crystal; case; theory; remark; total energy with respect to the polar structure [meV per 4-atom cell]
monolayer SiSe (SnS type); in a form that is relaxed from a start with the two planes slid opposite ways, and the metals close together between the chalcogens, on the polar form's lattice; r2SCAN+rVV10; "not checked against measurements; the gap closes away from the polar form, so it's sensitive to the k-mesh; the gap closes, so it's sensitive to the k-mesh"; -524.81
SnS-type monolayer of SiGeTe2 (Si and Te above, Ge and Te below); undisplaced configuration, lattice relaxed independently; r2SCAN+rVV10; "not checked against measurements; the gap closes away from the polar form, so it's sensitive to the k-mesh; the gap closes, so it's sensitive to the k-mesh"; 86.69
an SnS-type monolayer of SnSiSSe (Si and S above, Sn and Se below); in a form with the polar displacement turned along the zigzag axis, on the polar form's lattice; r2SCAN+rVV10; "not checked against measurements; the gap closes away from the polar form, so it's sensitive to the k-mesh"; 942.48
SnS-type monolayer of SnGeSe2 (Ge and Se above, Sn and Se below); in a form that is relaxed from a start with the two planes slid opposite ways, and the metals close together between the chalcogens, on the polar form's lattice; PBEsol; not checked against measurements; 142.31
monolayer GeS (SnS type); at -2% strain along the armchair axis with the other axis held, in a form that is relaxed from a start with the two planes slid opposite ways, and the metals close together between the chalcogens, on the polar form's lattice; r²SCAN; not checked against measurements; 62.56
SnS-type monolayer of PbSnSe2 (Sn and Se above, Pb and Se below); paraelectric reference structure, lattice constants of the ferroelectric phase; r²SCAN; not checked against measurements; 39.90
SnS-structured monolayer PbGeSSe with Ge and Se uppermost and Pb and S lowermost; paraelectric reference structure, lattice constants of the ferroelectric phase; HSE06 on r2SCAN+rVV10 geometries; not checked against measurements; 114.50
an SnS-type monolayer of SnSiSeTe (Si and Te above, Sn and Se below); in a form with the cell's two metals shifted opposite ways, on the polar form's lattice; r²SCAN; "not checked against measurements; the gap closes away from the polar form, so it's sensitive to the k-mesh"; 171.19